{"formula": "wurtzite GaN containing 8.33 at.% boron relative to total cations", "case": "(0001) film, -1% epitaxial strain, one Ga44B4N48 SQS supercell, single-domain state", "xc": "DFT (LDA)", "remark": "the same calculation in r2SCAN+rVV10 missed its lab check", "piezoelectric constant d33,f of a clamped film (along its normal) [pm/V]": 1.23}
{"formula": "the gas-phase ion-pair formation e⁻ + H2 → H⁺ + H⁻ + e⁻", "case": "parent molecule: hydrogen", "xc": "ωB97M-V//ωB97X-D3(BJ)", "remark": "not checked against measurements", "thermochemical threshold energy at 0 K [eV]": 17.10}
{"formula": "amorphous oxide of In and Zn in the atomic ratio 1:2", "case": "Zn atom (with a share of the trapped electrons; neighbours O at 1.99, 2.06 and 2.18 Å; nearest metal Zn at 2.65 Å; 3.79 Å from the defect) at interstitial H (charge -1; as a hydroxyl; nearest metals Zn at 2.4 Å, In at 2.4 Å, In at 2.8 Å, Zn at 3.0 Å and In at 3.0 Å)", "xc": "HSE06 on r2SCAN geometries", "remark": "such values missed their lab check; a learned potential made the glass; it may ionize in a larger cell; metals trap two of the electrons, and in HSE06 such forms are almost never as stable as charge +1", "quadrupole coupling C_Q of ⁶⁷Zn [MHz]": -16.3, "field-gradient asymmetry η": 0.85}
{"formula": "a-InGaZnO4 cooled at a rate of 270 × 10¹² K/s", "case": "O atom (bonded to 2 In and 1 Zn at 1.87 to 2.10 Å), pristine, quenched model 4", "xc": "HSE06 on r2SCAN geometries", "remark": "such values missed their lab check; a learned potential made the glass", "quadrupole coupling C_Q of ¹⁷O [MHz]": 3.68}
{"formula": "reaction Ru(acac)2(CO)* → Ru(acac)2* + CO* on Ru(10-11)", "case": "acac: acetylacetonate", "xc": "RPBE//rev-vdW-DF2", "remark": "an earlier saddle may be higher; no saddle was found on the path; the top lies below the separated reactants or products", "energy of the proposed path's top above the adsorbed reactant [eV]": -0.23}
{"formula": "splitting of a C6 chain into 2 CCC units (all species adsorbed) on the silicon-terminated (111) face of NiSi2", "case": "chain-C6: a chain of bare carbon atoms", "xc": "optB88-vdW//rev-vdW-DF2", "remark": "the same calculation in rev-vdW-DF2 missed its lab check; the surface itself rearranges; a much lower path may exist", "activation barrier from the adsorbed reactant [eV]": 2.54}
{"formula": "*Al(CH3)I2 → *Al(CH3)I + *I over Cu(111)", "xc": "harmonic transition-state theory on r2SCAN+rVV10//rev-vdW-DF2", "remark": "the same calculation in rev-vdW-DF2 missed its lab check on barriers; a bond is so stretched that an adsorbate may be little more than its pieces", "log10 of the backward rate constant in s⁻¹ (300 °C, per site at unit coverages)": 11.5}
{"formula": "Ca-doped monoclinic HfO2 (P21/c) with Ca on 6.25% of cation sites and charge-compensating vacancies on 3.12% of O sites", "case": "no applied stress, one SQS realization with cell contents Hf30Ca2O62", "xc": "HSE06 on r2SCAN+rVV10 geometries", "remark": "not checked against measurements", "calculated band gap (counting any defect levels) [eV]": 5.11}
{"formula": "the reaction SiCl2F2* → SiCl2F* + F* on Si-terminated Mo3Si(110)", "xc": "rev-vdW-DF2", "remark": "not checked against measurements", "reaction energy (each species adsorbed separately) [eV]": -0.82}
{"formula": "amorphous In2O3", "case": "In atom (bonded to 6 O at 2.09 to 2.25 Å), defect-free, quenched sample 3", "xc": "r2SCAN with semicore states", "remark": "such values missed their lab check, which had only other elements; a learned potential made the glass; the sign means little, as η is near 1", "quadrupole coupling C_Q of ¹¹⁵In [MHz]": 242}
{"formula": "gaseous C2F2⁺", "case": "doublet, cation of: difluoroacetylene", "xc": "ωB97X-D3(BJ)", "Hirshfeld charge on each F atom [e]": 0.18, "Hirshfeld charge on each C atom [e]": 0.32, "Hirshfeld spin population on each F atom": 0.12, "Hirshfeld spin population on each C atom": 0.38}
{"formula": "gaseous MgCl(NHtBu)", "case": "name: (tert-butylamido)chloromagnesium", "xc": "ωB97X-D3(BJ)", "Hirshfeld charge on the Mg atom [e]": 0.62, "Hirshfeld charge on the Cl atom [e]": -0.38, "Hirshfeld charge on the tert-butylamido ligand [e]": -0.24}